Calculated properties

formula  system  functional  remark  result
Mg_Ti at the coincidence-site interface between C54 TiSi2(001) and 3C-SiC(111) terminated by Si  0.59 nm² per solute atom, 3:7 coincidence of surface unit cells, 10.7° in-plane rotation, strain in SiC of 1.6% and 1%, a-axis shortest and c-axis longest  DFT-r2SCAN  not checked against measurements; an idealized interface, with no sites tried inside the SiC  segregation energy from a substitutional site in bulk TiSi2 (negative if bound) (most stable site) -1.28 eV
P substituting for Si at the coincidence interface of C54 TiSi2(001) with Ti-terminated TiN(111)  substituting for Si 3.3 Å from the interface plane, one solute atom per 1.38 nm², matched at 7:19 surface cells, rotated by 4.2°, TiN strained by -3.1% and -3.6%, with a the shortest axis and c the longest  DFT-r2SCAN  not checked against measurements; an idealized interface, with no sites tried inside the TiN; may not be fully relaxed; the host has moments that may be an artifact; the interface was relaxed in a higher electronic state  segregation energy from a substitutional site in bulk TiSi2 (negative if bound) -0.22 eV
Co substituting for Ti at the (113) twin boundary in C54 TiSi2  one solute atom per 0.72 nm², with a the shortest axis and c the longest  RPBE  not checked against measurements  segregation energy from a substitutional site in bulk TiSi2 (negative if bound) (most stable site) -1.60 eV
Al substituting for Ti at the coincidence interface of C54 TiSi2(001) with N-terminated wurtzite AlN(000-1)  one solute atom per 0.79 nm², matched at 4:9 surface cells, rotated by 0.1°, AlN strained by 2.5% and 1.9%, with a the shortest axis and c the longest  RPBE  not checked against measurements; an idealized interface, with no sites tried inside the AlN  segregation energy from a substitutional site in bulk TiSi2 (negative if bound) (most stable site) -1.99 eV